{"compound": "PdCu4", "space_group": "I4/m", "method": "PET-OMAD-S (machine-learned potential)", "compression modulus [GPa]": 159}
{"compound": "PtCuTe4", "space_group": "P2/m", "system": "neutral Te vacancy (next to 1 Cu and 2 Pt), 48-atom cell", "method": "HSE06", "density of states within about 0.4 eV of the Fermi energy [states/eV per atom]": 0.388}
{"compound": "Cu2Al3", "space_group": "P-3m1", "system": "Be_{Cu} defect, sublattice concentration 1/12", "method": "r²SCAN", "energy of substitution [eV]": 1.15}
{"compound": "Au3AgSn3", "space_group": "R-3", "system": "(0001) surface plane, 11.5 Å thick film", "method": "PBEsol", "E_vac − EF [eV]": 4.32}
{"compound": "KAu2PSe4", "space_group": "I222", "method": "r²SCAN", "median optical excitation energy [eV]": 4.910}
{"compound": "NbRh3", "space_group": "Pm-3m", "method": "LDA", "density of states within about 0.4 eV of the Fermi energy [states/eV per atom]": 0.642}
{"compound": "CoPd4Ni3", "space_group": "P3m1", "system": "(11-20) surface plane, 6.6 Å thick film", "method": "HISS", "E_vac − EF [eV]": 4.41}
{"compound": "HfZr2Ag", "system": "(110)-cut slab, about 9 Å thick, with niobium in place of the outermost zirconium", "method": "PBEsol+DMFT", "highest long-lived on-site d-electron moment in the paramagnetic (PM) phase [μB]": 0.653, "largest unscreened (instantaneous) d-shell local moment [μB]": 1.954, "quasiparticle mass enhancement": 1.271}
{"compound": "HfSnTe4", "space_group": "P3m1", "system": "Pb_{Sn} defect, sublattice concentration 1/4", "method": "r2SCAN+D3(BJ)", "energy of substitution [eV]": 0.51}
{"compound": "In2Ga3PAs4", "space_group": "Cm", "system": "V_{As}⁰ defect (next to 2 Ga and 2 In), 30-atom host supercell, chemical potentials taken from the elemental phases", "method": "r2SCAN+D3(BJ)-ATM", "ΔEf [eV]": 2.94}
{"compound": "TiMnIrZn", "space_group": "F-43m", "system": "(110) surface plane, 4.2 Å thick film", "method": "PBEsol", "remark": "doubtful", "magnetic moment [Bohr magnetons per atom]": 0.63}
{"compound": "B7P4AsSb2", "space_group": "Cm", "system": "neutral B vacancy (site 3 of 7), 42-atom cell", "method": "r²SCAN", "average outward displacement of the defect's nearest neighbors [Å]": -0.062, "greatest distance moved by any host atom [Å]": 0.395}
{"compound": "La2C2N4O", "space_group": "C2/c", "system": "P_{O} defect, sublattice concentration 1/6", "method": "r2SCAN+D3(BJ)-ATM", "total magnetic moment per cell [μB]": 1, "maximum local spin moment [μB]": 0.529}
{"compound": "hexagonal cesium trichlorovanadate(II)", "space_group": "P63/mmc", "system": "(11-20) surface plane, 7.2 Å thick film", "method": "HSEsol", "remark": "not the ground state", "electron affinity χ [eV]": 1.66}
{"compound": "CaPbCu2As2F2", "space_group": "Imma", "method": "LDA", "remark": "doubtful: it includes the strain energy of another functional's geometry", "alloy formation enthalpy from the P4/nmm parent compounds CaCuAsF and PbCuAsF [meV atom⁻¹]": 1.207}
{"compound": "Ta5Al3", "space_group": "Cmmm", "system": "Si_{Al} defect (next to 4 Al and 8 Ta), sublattice concentration 1/12", "method": "HSE06", "energy of substitution [eV]": -0.25}
{"compound": "cupric molybdate", "space_group": "Cmcm", "system": "O_{i}⁰ defect, 36-atom host supercell, chemical potentials taken from the elemental phases", "method": "r2SCAN+rVV10", "ΔEf [eV]": 1.41}
{"compound": "MgCuInTe3", "space_group": "Cm", "system": "(010) surface plane, 4.4 Å thick film", "method": "PBEsol", "ionization potential (IP) [eV]": 5.00}
{"compound": "Y3PdZn3Ge2", "space_group": "P-62m", "system": "(10-10) surface, 17.8 Å film", "method": "r²SCAN", "nearest-neighbor distance averaged over all atoms [Å]": 2.726, "film thickness t from the outermost nuclear positions [Å]": 16.79, "closest atom–atom distance [Å]": 2.623}
{"compound": "ZrRh3Zn2", "space_group": "P-3m1", "system": "Zn_{Zr}⁰ defect, 36-atom supercell", "method": "LDA", "density of states within about 0.4 eV of the Fermi energy [states/eV per atom]": 0.409}
{"compound": "Au5InGe", "space_group": "P4/mmm", "system": "B_{i}⁰ defect, 28-atom host supercell, chemical potentials taken from the elemental phases", "method": "HSE06", "remark": "doubtful: it includes the strain energy of another functional's geometry", "ΔEf [eV]": 2.16}
{"compound": "ScZrRuFe", "space_group": "F-43m", "method": "MACE-MPA-0 (machine-learned potential)", "longitudinal wave velocity of the polycrystalline aggregate [km/s]": 5.726, "isotropic aggregate VS [km/s]": 3.002, "Debye temperature from elastic constants [K]": 392.6}
{"compound": "ordered CdS0.8Te0.2", "space_group": "I-4m2", "system": "(100) surface plane, 4.2 Å thick film", "method": "r2SCAN+rVV10", "ionization potential (IP) [eV]": 5.50}
{"compound": "In5AlN5As", "space_group": "P1", "system": "Cd_{In} defect (site 3 of 5), sublattice concentration 1/10", "method": "PBEsol", "energy of substitution [eV]": 0.76}